| Formula | Space group | Functional | Electron effective mass [m_e] |
|---|---|---|---|
| tetragonal Sr2MnSnO6 | P4/mmm | r2SCAN+U | 0.41 |
| Cs2KGa9 | I-4m2 | r2SCAN | 0.19 |
| orthorhombic SmAsTe | Pnma | r2SCAN+rVV10 | 0.20 |
| Cs2LiAgF4 | I-4 | r2SCAN | 0.61 |
| tetragonal Ac3MoN5 | I4/mcm | r2SCAN | 1.10 |
| SrAuScTe3 | P21/m | r2SCAN+rVV10 | 0.45 |
| triclinic K3Ba2WO6 | P-1 | r2SCAN+U | 0.68 |
| trigonal LaCu2CmO4 | P-3m1 | r2SCAN | 1.20 |
| CsFeTi2O6 | C2/c | r2SCAN+U | 3.30 |
| trigonal CdPdTeO6 | P-31c | r2SCAN | 1.70 |
| RbAgSe4 | P212121 | r2SCAN+rVV10 | 0.85 |
| rhombohedral Sm5Tb3N8 | R-3m | r2SCAN | 0.15 |